Simulation summary

With DFT-r2SCAN, we obtain for Li substituting for Pd (next to 3 Cd and 6 La) in LaPdCd [P31m] (1 in 9) a unit cell dimension a of 7.767 Å, a unit cell dimension c of 4.161 Å, a doped-site bond distance d_avg, averaged over the 9 nearest neighbours of 3.155 Å and a relative variation of the volume per atom of 1.036 %.
Calculations on Zn substituting for Mg in Mg2TaPd9 [P4/mmm] (1 in 8) with DFT-r2SCAN yield a unit cell dimension a of 3.924 Å, a unit cell dimension c of 11.82 Å, a doped-site bond distance d_avg, averaged over the 12 nearest neighbours of 2.771 Å and a relative variation of the volume per atom of -0.339 %.
Calculations on scandium sesquiselenide [R-3m, rhombohedral] with r2SCAN+D3(BJ) yield a unit cell dimension a of 3.849 Å and a unit cell dimension c of 28.04 Å.
With DFT-r2SCAN, we obtain for Se-site S in Mg2CdZnSe4 [I-42m, tetragonal] (1/16 substitution) a unit cell dimension a of 5.927 Å, a unit cell dimension c of 11.71 Å, a doped-site bond distance d_avg, averaged over the 4 nearest neighbours of 2.471 Å and a relative variation of the volume per atom of -0.889 %.
Calculations on As-site Se in Al3N2As [I-4m2, tetragonal] (ε_biaxial = -0.75%, strain plane (001) in the ordered-cell basis, Se doping level 11.1%) with DFT-PBEsol yield a unit cell dimension a of 3.395 Å, a unit cell dimension c of 14.24 Å, a doped-site bond distance d_avg, averaged over the 4 nearest neighbours of 2.401 Å and a relative variation of the volume per atom of 0.043 %.
With DFT-r2SCAN, we obtain for AgZn2InTe4 [I-42m, tetragonal] a unit cell dimension a of 6.324 Å and a unit cell dimension c of 12.52 Å.
With DFT-PBEsol, we obtain for CaVO2 [C2/m, monoclinic] a unit cell dimension a of 5.405 Å, a unit-cell parameter b of 3.224 Å and a unit cell dimension c of 5.389 Å.
With DFT-r2SCAN, we obtain for Ge substituting for Al (14-fold site) in IrCuAl2 [Cmme] (1 in 24) a unit cell dimension a of 5.086 Å, a unit-cell parameter b of 8.040 Å, a unit cell dimension c of 5.214 Å, a doped-site bond distance d_avg, averaged over the 14 nearest neighbours of 2.771 Å and a relative variation of the volume per atom of 0.284 %.